Simulation summary

At the RPBE//r2SCAN+rVV10 level, the etch step (*O)2SiCl2 + HF(g) → (*O)SiCl2F + *OH (HF breaking the Si-O back bond; once the site has reacted with 1 HCl) on α-cristobalite SiO2(101) with 4.9 Cl per nm² (1.63 nm² cell) (remark: not checked against measurements) shows a pre-reaction adsorption energy (negative = favorable) of 0.17 eV, an energy change on forming the product from the separated reactants of 0.65 eV and a ΔEr for the best of the sites examined (separated reactants to product) of -0.43 eV.
According to RPBE//r2SCAN+rVV10, the etch step (*Ge)2(*GeBr)GeBr + Br2(g) → (*Ge)(*GeBr)GeBr2 + *GeBr (Br2 breaking the Ge-Ge back bond) on Br-terminated Ge(100)-(2×1) (one Br per dimer atom) (1.28 nm² surface cell) (remark: not checked against measurements) has a pre-reaction adsorption energy (negative = favorable) of 0.13 eV and an energy change on forming the product from the separated reactants of 1.04 eV.